Computed values

MoB4 (space group P63/mmc) / DFT (r2SCAN) / mean surface energy of the equilibrium shape: 3.19 J/m² / share of the equilibrium shape on its main form of face: 41 % / flatness of the equilibrium shape: 1 / elongation of the equilibrium shape: 1.46 / sphericity of the equilibrium shape: 0.94 / formation energy of a 5 nm particle: -0.052 eV per atom
gold (Au) (space group P6₃/mmc) / r2SCAN+rVV10 / mean surface energy of the equilibrium shape: 1.02 J/m² / share of the equilibrium shape on its main form of face: 57 % / flatness of the equilibrium shape: 1 / elongation of the equilibrium shape: 1.23 / sphericity of the equilibrium shape: 0.93 / formation energy of a 5 nm particle: 0.260 eV per atom; vs expt.: Au (fcc, Fm-3m): mean surface energy 1.4 J/m²
MnFe₆Hg (space group P4/nmm) / DFT (r2SCAN) / mean surface energy of the equilibrium shape: 0.94 J/m² / share of the equilibrium shape on its main form of face: 63 % / elongation of the equilibrium shape: 1
CsSc9In8Hf3Se24 (space group R-3m) / r2SCAN+rVV10 / mean surface energy of the equilibrium shape: 0.32 J/m² / share of the equilibrium shape on its main form of face: 58 % / flatness of the equilibrium shape: 3.2 / elongation of the equilibrium shape: 1 / sphericity of the equilibrium shape: 0.74 / formation energy of a 5 nm particle: -1.348 eV per atom
Sn2Te5 (space group R-3m) / r2SCAN+rVV10 / mean surface energy of the equilibrium shape: 0.28 J/m² / share of the equilibrium shape on its main form of face: 46 % / flatness of the equilibrium shape: 2.13 / elongation of the equilibrium shape: 1 / sphericity of the equilibrium shape: 0.84 / formation energy of a 5 nm particle: -0.057 eV per atom
PrCuO₂ (space group R3̄m) / DFT (r2SCAN) / mean surface energy of the equilibrium shape: 0.74 J/m² / share of the equilibrium shape on its main form of face: 85 % / flatness of the equilibrium shape: 1 / elongation of the equilibrium shape: 1.49 / sphericity of the equilibrium shape: 0.84 / formation energy of a 5 nm particle: -2.279 eV per atom
BaCu2O4 (space group P4/mbm) / r2SCAN+U / mean surface energy of the equilibrium shape: 0.51 J/m² / share of the equilibrium shape on its main form of face: 78 % / flatness of the equilibrium shape: 1 / elongation of the equilibrium shape: 2.71 / sphericity of the equilibrium shape: 0.77 / formation energy of a 5 nm particle: -1.278 eV per atom
α-sodium trioxovanadate(V) / DFT (r2SCAN) / mean surface energy of the equilibrium shape: 0.42 J/m² / share of the equilibrium shape on its main form of face: 59 % / flatness of the equilibrium shape: 1.06 / elongation of the equilibrium shape: 1.78 / sphericity of the equilibrium shape: 0.85 / formation energy of a 5 nm particle: -2.450 eV per atom
CaHg₂O₂ (space group Cmc2₁) / DFT (r2SCAN) / mean surface energy of the equilibrium shape: 0.55 J/m² / share of the equilibrium shape on its main form of face: 46 % / flatness of the equilibrium shape: 1.1
hafnium metal (Hf) (space group P4₁32) / DFT (r2SCAN) / mean surface energy of the equilibrium shape: 1.86 J/m² / flatness of the equilibrium shape: 1 / elongation of the equilibrium shape: 1 / sphericity of the equilibrium shape: 0.99 / formation energy of a 5 nm particle: 0.464 eV per atom
Rh₂Pd₂HgGa₃ (space group P4/mmm) / DFT (r2SCAN) / mean surface energy of the equilibrium shape: 1.10 J/m² / share of the equilibrium shape on its main form of face: 34 % / flatness of the equilibrium shape: 1.22 / elongation of the equilibrium shape: 1 / sphericity of the equilibrium shape: 0.94 / formation energy of a 5 nm particle: -0.455 eV per atom
Zr₂CuSi₂PSe (space group P4/nmm) / r2SCAN+rVV10 / mean surface energy of the equilibrium shape: 0.79 J/m² / share of the equilibrium shape on its main form of face: 68 % / flatness of the equilibrium shape: 4.67 / elongation of the equilibrium shape: 1 / sphericity of the equilibrium shape: 0.65 / formation energy of a 5 nm particle: -0.838 eV per atom
Sc₄O₄N (space group R3̄m) / DFT (r2SCAN) / mean surface energy of the equilibrium shape: 0.60 J/m² / share of the equilibrium shape on its main form of face: 69 % / flatness of the equilibrium shape: 4.11 / elongation of the equilibrium shape: 1 / sphericity of the equilibrium shape: 0.64 / formation energy of a 5 nm particle: -3.193 eV per atom
RbLaThTiO6 (space group P4/nmm) / DFT (r2SCAN) / mean surface energy of the equilibrium shape: 0.32 J/m² / share of the equilibrium shape on its main form of face: 71 % / flatness of the equilibrium shape: 5.71 / elongation of the equilibrium shape: 1 / sphericity of the equilibrium shape: 0.58 / formation energy of a 5 nm particle: -3.429 eV per atom
Ag2Si2O5 (space group I4/mcm) / DFT (r2SCAN) / mean surface energy of the equilibrium shape: 0.76 J/m² / share of the equilibrium shape on its main form of face: 52 % / flatness of the equilibrium shape: 1 / elongation of the equilibrium shape: 1.53 / sphericity of the equilibrium shape: 0.90 / formation energy of a 5 nm particle: -1.908 eV per atom
lanthanum orthotellurate (La₂TeO₆) (space group P2₁2₁2₁) / DFT (r2SCAN) / mean surface energy of the equilibrium shape: 1.02 J/m² / share of the equilibrium shape on its main form of face: 27 % / flatness of the equilibrium shape: 1.01 / elongation of the equilibrium shape: 1.07 / sphericity of the equilibrium shape: 0.94 / formation energy of a 5 nm particle: -2.619 eV per atom